Simulation summary

According to r2SCAN+rVV10, LiAc2USe6 [R3] has an average electron effective mass of 6.00 m_0. According to r2SCAN+rVV10, Cs4MgCl6 [R-3c] has an average electron effective mass of 0.48 m_0. According to r2SCAN+U, triclinic CaSc2MoO6 [P1] has an average electron effective mass of 5.70 m_0. According to r2SCAN+rVV10, tetragonal KIBr [I4/mmm] has an average electron effective mass of 0.75 m_0. According to r2SCAN+rVV10, triclinic C14H32B2CoO18 [P-1] has an average electron effective mass of 24.00 m_0. At the DFT (r2SCAN) level, half-Heusler HfCoAs shows an average electron effective mass of 1.20 m_0. At the DFT (r2SCAN) level, CaAl2S4 [Pnma] shows an average electron effective mass of 0.94 m_0. According to r2SCAN+rVV10, Ag2PuBr6 [P21/c] has an average electron effective mass of 10.00 m_0. At the DFT (r2SCAN) level, triclinic CsNa2Li4B7O14 [P-1] shows an average electron effective mass of 0.72 m_0. According to r2SCAN+U, Sr4CoSbO8 [Cmmm] has an average electron effective mass of 19.00 m_0. According to r2SCAN+rVV10, monoclinic C8H4KNO2 [P2_1/c] has an average electron effective mass of 6.30 m_0. At the r2SCAN+rVV10 level, monoclinic Cs2CrRhS4 [C2/c] shows an average electron effective mass of 10.00 m_0. At the r2SCAN+rVV10 level, monoclinic C6H12N2O4 [P2_1] shows an average electron effective mass of 3.30 m_0. According to DFT (r2SCAN), rhombohedral MgCr2SnSe6 [R3] has an average electron effective mass of 0.72 m_0. At the r2SCAN+rVV10 level, Sr2Ca2As2O [I4/mmm] shows an average electron effective mass of 0.28 m_0. According to DFT (r2SCAN), AgZnF4 [P21/c] has an average electron effective mass of 12.00 m_0. At the r2SCAN+U level, huntite-type CeFe3(BO3)4 shows an average electron effective mass of 40.00 m_0. According to r2SCAN+rVV10, C9H6Cd2Cl3N7 [P21] has an average electron effective mass of 5.10 m_0. At the DFT (r2SCAN) level, monoclinic Sr3OS2 [C2/c] shows an average electron effective mass of 0.63 m_0. At the DFT (r2SCAN) level, trigonal BaSnTeO6 [P-31c] shows an average electron effective mass of 0.47 m_0. According to DFT (r2SCAN), monoclinic CrCm2O6 [C2/c] has an average electron effective mass of 5.60 m_0. At the r2SCAN+U level, Sr3Fe2MoO9 [P-3m1] shows an average electron effective mass of 1.90 m_0. At the r2SCAN+rVV10 level, triclinic Li2SrPaBr8 [P-1] shows an average electron effective mass of 10.00 m_0. At the DFT (r2SCAN) level, tetragonal BaZnAm2O5 [I4/mcm] shows an average electron effective mass of 3.70 m_0. At the DFT (r2SCAN) level, monoclinic Cs2AuF6 [C2/m] shows an average electron effective mass of 15.00 m_0. According to r2SCAN+rVV10, rhombohedral Rb4La3YS8 [R-3m] has an average electron effective mass of 0.73 m_0. According to r2SCAN+rVV10, YAgSe2 [R-3m] has an average electron effective mass of 0.33 m_0. At the r2SCAN+rVV10 level, tetragonal Cs4InAsCl12 [P4/mmm] shows an average electron effective mass of 1.60 m_0. According to r2SCAN+U, monoclinic Rb7Fe2O8 [P2_1/c] has an average electron effective mass of 22.00 m_0. At the r2SCAN+rVV10 level, cubic Rb2SnI6 [Fm-3m] shows an average electron effective mass of 0.21 m_0. At the r2SCAN+rVV10 level, monoclinic Na2Tl2Se3 [C2/m] shows an average electron effective mass of 0.45 m_0. At the DFT (r2SCAN) level, Ca2CdNpO6 [R3] shows an average electron effective mass of 5.10 m_0.